DFT results

r2SCAN+rVV10 predicts that a single Cu adatom on Al(111) with Bi in a quarter of its top layer (remark: the added element's arrangement is assumed) has an adatom–Al bond length (shortest) at the lowest-barrier diffusion transition state of 2.36 Å, an adatom height at the transition state of the easiest hop, relative to the clean surface's outermost atom of 0.63 Å, a q_Bader at the saddle point of the easiest hop of -0.76 e and a magnitude of the Hirshfeld atomic spin population N↑ − N↓ of the adatom at the easiest hop's saddle point of 0.00 μ_B.